DFT results

Calculations on the reaction MoCl5 → MoCl4* + Cl* at a full inhibitor layer of 1,2-ethanedithiol (bound by ethanedithiol → C2H5S2* + ½ H2; 3.4 per nm²) on clean TiN(100) surface (1.78 nm² supercell, gas pressure 10 Pa) with transition-state theory on rev-vdW-DF2//r²SCAN+rVV10 (remark: not checked against measurements; from a constrained structure, not a true saddle; other bonds change too; the inhibitors move aside, over an unknown barrier; the rate leaves out the wait in a deeper state, so may be far too fast; the reference layer relaxed to a lower form; the top may be a constrained point on the way into the layer; with estimated vibrations) yield a log10 of the reverse rate constant in s⁻¹ (400 °C) of 4.0 and a log10 of the reaction probability per collision (400 °C) of -2.6.